Computed values

Crystal  Space group  System  observed  Theory  Remark  Result
CdPb3Te4  Pm-3m, no. 221  +1.6% biaxial strain in the (001) plane  -  PBEsol  -  atomic volume 32.8 Å³/atom
Mg3CdNi2Te6  Pm, no. 6  -  -  SevenNet-l3i5 (machine-learned potential)  -  heat of formation -0.47 eV per atom
Hf3C2  P63/mmc, no. 194  at 3 GPa  -  PBEsol  -  atomic volume 14.6 Å³/atom
TiGeO4  Pmmm, no. 47  -2% uniaxial strain along [100]  -  GLLB-SC  -  orientationally averaged effective hole mass (harmonic average) 2.508 m₀
Na2LaNdO4  I-4m2, no. 119  -  -  MACE-MPA-0 (machine-learned potential)  -  Hill shear modulus 42.15 GPa; VRH-averaged elastic modulus E 108.9 GPa; single-crystal elastic constant C11 161.7 GPa; single-crystal elastic constant C12 87.86 GPa; single-crystal elastic constant C13 61.13 GPa; single-crystal elastic constant C33 91.69 GPa
GaS  P-6m2, no. 187  -  GaS (P63/mmc): band gap 2.5 eV  GW (G0W0@PBE)  -  calculated E_gap 2.34 eV
Sr2HfNbO6  P4/mmm, no. 123  -  -  PBEsol  -  min. optical phonon freq. at Γ (imag. as negative) -138.6 cm^-1
NiO  -  sheet, +2% biaxial strain in its plane  -  PET-OMat-S (machine-learned potential)  without LO-TO splitting  highest phonon wavenumber at q = 0 (without LO–TO splitting) 452 cm^-1